gaseous TaCl4(NHtBu), name: (tert-butylamido)tetrachlorotantalum / ωB97X-D3(BJ) / largest Cl-Ta-N angle 113 degrees